Within DFT (PBEsol), a neutral missing phosphorus atom in a sheet of iron phosphorus trisulfide (FePS3) (periodic cell with 30 atoms) is found to have a net spin magnetisation per cell of 3 μB and a maximum atom-resolved spin moment of 0.503 μB. Within DFT (PBEsol), In substituting for Sn in SrSnS3 (space group Pnma) (12.5% In) (remark: doubtful) is found to have a net spin magnetisation per cell of 0.154 μB and a maximum atom-resolved spin moment of 0.029 μB. A neutral missing nitrogen atom (site 6 of 6) in trigonal In4GaAlN6 (space group P3m1, trigonal) (periodic cell with 36 atoms) was studied in DFT (PBEsol) (remark: doubtful), where its net spin magnetisation per cell equals 0.119 μB and its maximum atom-resolved spin moment equals 0.010 μB. Within rSCAN, chlorine at the sulfur position in hexagonal ordered GaSe0.5S0.5 (space group P-6m2, hexagonal) (site fraction 1/8) (remark: doubtful: the moment doesn't fit the electron count, so bands are partly filled on this k-mesh) is found to have a net spin magnetisation per cell of 0.778 μB and a maximum atom-resolved spin moment of 0.045 μB. Nitrogen at the oxygen position (site 4 of 4) in orthorhombic ordered Sn0.75Ge0.25O2 (space group Pmmm, orthorhombic) (site fraction 1/16) was studied in DFT-LDA, where its net spin magnetisation per cell equals 1 μB and its maximum atom-resolved spin moment equals 0.294 μB. Cobalt at the silver position in rhombohedral silver chromium diselenide (AgCrSe2) (space group R3m, rhombohedral) (+1% (0001) epitaxial strain, dopant fraction 1/7) was studied in DFT (PBE), where its net spin magnetisation per cell equals 23 μB and its maximum atom-resolved spin moment equals 2.883 μB. Nitrogen at the oxygen position (4-fold site) in rhombohedral ordered Na0.5Li0.5NbO3 (space group R3, rhombohedral) (site fraction 1/24) was studied in DFT (PBE), where its net spin magnetisation per cell equals 1 μB and its maximum atom-resolved spin moment equals 0.754 μB. Within r2SCAN meta-GGA, nitrogen at the oxygen position (next to 1 Mg and 3 Zn) in trigonal ordered Mg0.5Zn0.5O (space group P3m1, trigonal) (dopant: N, 8.33%) is found to have a net spin magnetisation per cell of 1 μB and a maximum atom-resolved spin moment of 0.559 μB. Within B3LYP, antimony at the tin position in trigonal SnPtS2Se2 (space group P3m1, trigonal) (site fraction 1/4) (remark: doubtful) is found to have a net spin magnetisation per cell of 0.500 μB and a maximum atom-resolved spin moment of 0.072 μB. Within DFT (PBE), a neutral missing aluminum atom (site 3 of 3) in trigonal InGa2Al3N6 (space group P3m1, trigonal) (periodic cell with 36 atoms) (remark: doubtful) is found to have a net spin magnetisation per cell of 2.965 μB. A neutral missing cadmium atom (site 2 of 2) in trigonal MgCd2Zn3O6 (space group P3m1, trigonal) (periodic cell with 36 atoms) was studied in PW91 (remark: doubtful: the moment doesn't fit the electron count, so bands are partly filled on this k-mesh), where its net spin magnetisation per cell equals 1.764 μB and its maximum atom-resolved spin moment equals 0.276 μB. orthorhombic Li8BC7 (space group Fmm2, orthorhombic) (two dopants in close proximity) was studied in r2SCAN meta-GGA, where its net spin magnetisation per cell equals 2 μB, its maximum atom-resolved spin moment equals 0.461 μB and its pair binding energy (negative = bound) equals -0.670 eV.